With DFT-LDA, we obtain for the (0 1 0) face of CoFe in Cmmm, no. 65 (8.0 Å thick) a magnetic moment of 2.25 μB/atom.